Computed values

Within DFT-r2SCAN, the (110) facet of strontium iron zirconium oxide SrFe2ZrO6 (Pmn21) (8.8-Å-thick slab) (remark: not the ground state) is found to have an electron affinity of 3.72 eV.

Within rVV10, a substitutional Ge impurity at the Al site (Ge_Al) in palladium nickel aluminum phosphide PdNi4AlP (P4/mmm) (1/4 substitution) (remark: doubtful: it includes the strain energy of another functional's geometry) is found to have a substitution energy of 1.40 eV.

Within DFT-HSE06, a substitutional Rh impurity at the Fe site (Rh_Fe) in lithium lanthanum iron oxide LiLa2FeO6 (R-3) (1/4 substitution) (remark: not the ground state) is found to have a substitution energy of 2.08 eV.

Within DFT-HSE06, ordered Mg0.5Cd0.5S (100) (P-4m2) (18.3-Å-thick slab) is found to have a calculated smallest direct gap of 3.066 eV.

Within DFT-HSE06, NiAuIn4 intermetallic (P4/mmm) is found to have a calculated band gap of 0.00 eV.

Within PET-MAD-S 1.6 (machine-learned potential), the tantalum cadmium selenide Ta5CdSe12 (P3) (near configuration) (remark: doubtful: it includes the strain energy of another functional's geometry) is found to have an interaction energy of the pair (negative for attraction) of 0.494 eV.

PoGa2Se4 (100) (I4/m) (3.8-Å-thick slab) was studied in DFT (LDA), where its calculated band gap equals 0.00 eV.

The (110) surface of InGeI3 (Cmcm) (4.1 Å film) was studied in DFT-r2SCAN (remark: doubtful: the cell's symmetry or starting geometry may have kept it from a lower structure), where its ionization energy equals 5.99 eV.

A substitutional Cs impurity at the K site (Cs_K) in potassium iridium fluoride K2IrF6 (P-3m1) (1/6 substitution) was studied in r²SCAN+D3(BJ), where its net spin moment of the cell equals 3 μB and its largest spin moment on one atom equals 0.599 μB.

Within DFT-HSE06, a neutral interstitial H atom (H_i) in lanthanum cobalt carbide LaCoC (P42/mmc) (supercell size: 24 atoms, reference: pure elements) (remark: doubtful: it includes the strain energy of another functional's geometry) is found to have a defect formation energy of -0.58 eV.

Lu5ScRu4Al2 intermetallic (I4/mmm) was studied in DFT-r2SCAN, where its density equals 9.946 g/cm³, its mean distance to the nearest neighbour equals 2.874 Å, its lattice constant a equals 4.752 Å, its lattice constant c equals 20.38 Å, its mean distance from Sc to its 13 nearest neighbours equals 3.040 Å and its mean distance from Lu to its 13 nearest neighbours equals 3.080 Å.

Within DFT-r2SCAN, ordered Mg2Si0.25Sn0.75 (111) (Pm-3m) (11.5-Å-thick slab) is found to have an electron affinity of 2.85 eV.

Within DFT-PBEsol, a neutral Se interstitial (Se_i) in potassium yttrium copper selenide K2Y4Cu4Se9 (C2/m) (calculated in a cell of 38 atoms) (remark: doubtful: it relaxed to a cell whose proportions differ from the given one's by over 8%) is found to have a calculated widest gap near the Fermi level of 0.910 eV and a calculated gap between filled and empty levels of 0.910 eV.

A substitutional Se impurity at the Te site (Se_Te) in ordered Mg0.75Hg0.25Te (P-43m) (1/16 substitution) was studied in SCAN+rVV10 (remark: doubtful: it includes the strain energy of another functional's geometry), where its substitution energy equals -0.65 eV.

Within DFT-PBEsol, the (110) surface of thortveitite-type Ca2As2O7 (C2/m) (5.5 Å film) (remark: doubtful: the cells may differ in a second way, such as a distortion that only some of them made, so their differences needn't come from the stated change) is found to have an ionization energy of 6.82 eV.

A neutral Rh-on-Si antisite defect (Rh_Si) (9-fold site) in hafnium rhodium silicide HfRh6Si4 (P-6m2) (supercell size: 33 atoms, reference: pure elements) was studied in DFT-HSE06 (remark: doubtful: it includes the strain energy of another functional's geometry), where its defect formation energy equals 6.17 eV.

Within SevenNet-0 (machine-learned potential), a substitutional Pt impurity at the Ag site (Pt_Ag) in chalcopyrite InAgTe2 (1/8 substitution) is found to have a substitution energy of 0.17 eV.

The (10-10) facet of MnSn intermetallic (P6/mmm) (12.3-Å-thick slab) was studied in DFT-HSE06 (remark: doubtful: it includes the strain energy of another functional's geometry), where its surface energy equals 0.49 J/m2.

Within DFT-HSE06, a neutral As-site vacancy (V_As) (next to 3 Os and 6 Zr) in zirconium osmium arsenide ZrOsAs (P31m) (supercell size: 27 atoms, reference: pure elements) (remark: doubtful: it includes the strain energy of another functional's geometry) is found to have a defect formation energy of 3.58 eV.

Within DFT (LDA), the (010) surface of wolframite-type ScNbO4 (P2/c) (11.3 Å film) is found to have an ionization energy of 7.16 eV.

The (001) facet of lead telluride PbTe2 (Pnnm) (4.7-Å-thick slab) was studied in DFT-r2SCAN, where its mean distance to the nearest neighbour equals 2.847 Å, its distance between the film's outermost nuclei equals 2.236 Å and its shortest distance between two atoms equals 2.760 Å.

Sr6Ga9Al14Zn intermetallic (C222) was studied in DFT-r2SCAN, where its lattice constant a equals 6.228 Å, its lattice constant b equals 18.68 Å and its lattice constant c equals 11.03 Å.

A thin (10-10)-oriented layer of Sc3RuPt2 intermetallic (approximately 12 Å thick, {211} in cubic notation, with palladium replacing the outermost platinum) was studied in MS1, where its calculated band gap equals 0.00 eV.

LaScNi2Ga2 intermetallic (P-3m1) was studied in DFT-PBEsol (remark: without LO-TO splitting), where its top optical phonon equals 254 cm-1.